formula, space group, system, functional, result, expt.
tetragonal Dy2O3, P42/nmc, -, DFT-r2SCAN, mean surface energy of the equilibrium shape 1.08 J/m²; share of the equilibrium shape on its main form of face 78 %; flatness of the equilibrium shape 1.02; elongation of the equilibrium shape 1; sphericity of the equilibrium shape 0.89; formation energy of a 5 nm particle -3.713 eV per atom, -
InAlWO6, P321, -, DD-RSH-CAM with spin-orbit coupling, calculated band gap 5.20 eV, -
cubic LaP3N6, Pa-3, -, "an estimate of Ce³⁺'s light (r2SCAN+U ΔSCF and a learned potential's force constants, scaled to measurement)", estimated energy of Ce³⁺'s 5d-4f emission 3.78 eV, -
monoclinic FeGa7(BAs4O16)(AsO4)5, C2, -, DFT-r2SCAN, shear modulus 24 GPa; Young's modulus 60 GPa, -
tetragonal Zr3Al2, P42/mnm, -, DFT-r2SCAN, density 5.31 g/cm³; energy above competing phases 37 meV/atom; cohesive energy 5.29 eV/atom; states at Fermi level 0.96 per eV per atom, density = 5.34 g/cm³ (X-ray density)
rhombohedral Co3CuGa4, R3, -, r2SCAN+rVV10, shear modulus 79 GPa; Young's modulus 203 GPa, -
trigonal Na2Al2O(BO3)2, P-31c, -, DFT-HSE06, calculated band gap 6.10 eV, -
triclinic NaY8Mn7O24, P-1, -, r2SCAN+U, net moment 0.65 μB/atom, -
rhombohedral SrTh13RuS13, R3, -, r2SCAN+rVV10, shear modulus 41 GPa; Young's modulus 111 GPa, -
tetragonal ordered Sn0.25Ge0.5Si0.25, I-42d, -, DFT-HSE06, calculated least direct gap 1.06 eV; calculated band gap with spin-orbit coupling 0.87 eV, -
orthorhombic TaPt5, Cmmm, NM calculation, DFT-r2SCAN, volume 15.6 Å³/atom, -
orthorhombic RbGa4Ge, Pmn21, -, r2SCAN+rVV10, density 5.06 g/cm³; energy above competing phases 149 meV/atom; cohesive energy 2.85 eV/atom; states at Fermi level 0.27 per eV per atom, -